DFT results

## bare Cu2O(111), surface Cu atom (bonded to 2 O; 0.6 Å below the adsorbate-free surface's top heavy atom) beside reacted 1,3-dimethylimidazol-2-ylidene (turned into C5H8N2O (with O from the slab, with no bond to the surface)), coverage 0.81 per nm²
r2SCAN ΔSCF on r2SCAN+rVV10 geometries results
remark: its lab check passed, but had no case like this; another termination may be more stable; the surface is metastable, as it has a lower form; includes a rearrangement of the slab; other products may be lower; less sure for a transition metal in a compound
Cu 2p3/2 binding energy shift relative to the substrate peak: 0.18 eV
initial-state component of the Cu 2p3/2 binding energy shift with respect to the substrate line: -0.03 eV
final-state (screening) contribution to the Cu 2p3/2 binding energy shift from the substrate line: 0.21 eV